When PtSn4 (Ccce, no. 68) is calculated with r2SCAN, the platinum 5d density of states at the Fermi energy per eV per platinum atom is 0.16, the tin 5s density of states at the Fermi energy per eV per tin atom is 0.070 and the tin 5p density of states at the Fermi energy per eV per tin atom is 0.23.
We ran r2SCAN on KSeO2F (P21/m) and found that its single-crystal elastic constant C46 is -2.6 GPa.
When Sc2Hf2Ag (I4/mmm, no. 139) is calculated with r2SCAN, the modulus of the hafnium nuclear quadrupole coupling e²Qq/h is 141 MHz, the highest Hf NQR frequency is 30.1 MHz, the EFG V_zz (Ag) is -1.99 ×10²¹ V/m² and the asymmetry parameter η of the Ag EFG tensor is 0.00.
We ran r2SCAN on Sr2Cu4InGe3 (P-4m2, no. 115) and found that its EFG V_zz (Sr) is 2.45 ×10²¹ V/m², its asymmetry parameter η of the Sr EFG tensor is 0.56, its modulus of the strontium nuclear quadrupole coupling e²Qq/h is 18.1 MHz, its highest Sr NQR frequency is 2.93 MHz, its EFG V_zz (In) is -11.0 ×10²¹ V/m² and its asymmetry parameter η of the In EFG tensor is 0.00.